Calculated properties

compound, symmetry, case, functional, average volume per atom [A^3/atom]
Al3P2As, P3m1, -, PBE+D3(BJ), 21
K2SnO2, Immm, -, AM05, 21
ScGaAl2N4, P4mm, -1% uniaxial strain along [100], GGA-PBE, 10
BaSrHgAs2, P3m1, -, GGA-PBEsol, 30